Calculated properties

With r2SCAN, we obtain for ZrTaB₄ (#191) a net magnetic moment of 0.0 μB/atom. Calculations on Sc₃₁VAg₃₂ (#229) with r2SCAN yield a bulk modulus of 89 GPa. With RPBE, we obtain for the (10-10) surface of Ca2Ni6P3 (P-62m) an adsorption energy of C by RPBE of 2.31 eV. With r2SCAN+rVV10, we obtain for K₂Li₂SnTe₄ (#72) a shear modulus of 8 GPa and a Young's modulus of 20 GPa. With r2SCAN+rVV10, we obtain for MgMnTe2 (R3m) a formation energy of -0.8 eV/atom. With r2SCAN, we obtain for the BaMg₃Cd₁₂Te₁₆(110) surface (#217) a surface energy of 0.3 J/m2. With r2SCAN+rVV10, we obtain for Ba3Pd2As3 (Cmcm) (remark: another defect is cheaper) an energy of the cheapest swap of two unlike atoms of 0.94 eV. With HSE06 with spin-orbit coupling where it matters, at 300 K, we obtain for ordered Cd₀.₅Zn₀.₅Te (#115) a density-of-states mass of the holes in HSE06 of 0.39 mₑ. Calculations on ScMoO₄ (#2) (spin polarisation off) with r2SCAN yield a formation energy of -2.8 eV/atom. Calculations on RhB (rhodium monoboride) (#194) with r2SCAN yield a bulk modulus of 295 GPa. With HSE06, as a correction to r2SCAN, we obtain for the weberite-type Ho₃TaO₇(011) surface (remark: 4f levels left out) an electron affinity by HSE06 of 2.18 eV and an ionisation energy by HSE06 of 7.29 eV. Calculations on Ta₂NbRu₃ (#51) with r2SCAN yield a volume of 16 Å³/atom. Calculations on Ti₂TaC₃ (#62) with r2SCAN yield a shear modulus of 221 GPa and a Young's modulus of 529 GPa. Calculations on interstitial Ag in BaTi5O11 (P21/c) with the study of a defect (r2SCAN, against HSE06's band edges) yield a defect's formation energy in mid-gap, under the growth that favours it of 1.43 eV and an interstitial's formation energy in mid-gap, from its element of 1.43 eV. With r2SCAN, we obtain for Ho₂IrGa₃ (#8) a density of 10.47 g/cm³, an energy above competing phases of 45 meV/atom and a states at Fermi level of 0.53 per eV per atom. Calculations on FeRh₄Ge₂ (#166) with r2SCAN yield a density of 10.08 g/cm³, an energy above competing phases of -24 meV/atom, a cohesive energy of 5.34 eV/atom and a states at Fermi level of 0.29 per eV per atom.